Calculated properties

- GeSi5 (space group P3m1): DFT-PBEsol speed of sound (shear waves, polycrystal) 4.577 km/s, Debye temperature derived from elastic moduli 551.6 K
- monoclinic Sr6Te2S3Se (space group C2): PET-OMAD-S (machine-learned potential) speed of sound (shear waves, polycrystal) 2.480 km/s, Debye temperature derived from elastic moduli 262.6 K
- monoclinic LuYO4 (space group C2/m): MACE-MPA-0 (machine-learned potential) speed of sound (shear waves, polycrystal) 2.867 km/s, Debye temperature derived from elastic moduli 410.3 K
- rhombohedral ordered In0.4Ga0.2Al0.4P (space group R3m): DFT-PBEsol speed of sound (shear waves, polycrystal) 3.256 km/s, Debye temperature derived from elastic moduli 383.7 K